{"compound": "carbon", "system": "two-dimensional (2D) nanosheet, strained -3% along both in-plane axes", "method": "rVV10", "workfunction [eV]": 4.02}
{"compound": "MoWS2Te2", "system": "two-dimensional (2D) nanosheet, strained +4% along both in-plane axes", "method": "PBE", "remark": "doubtful", "workfunction [eV]": 5.08}
{"compound": "MoTaS4", "system": "two-dimensional (2D) nanosheet, fixed TaMoSe4 cell", "method": "rev-vdW-DF2", "workfunction [eV]": 6.26}
{"compound": "TaSSe", "system": "sheet, +1% biaxial strain in its plane", "method": "PBE", "remark": "doubtful", "workfunction [eV]": 5.73}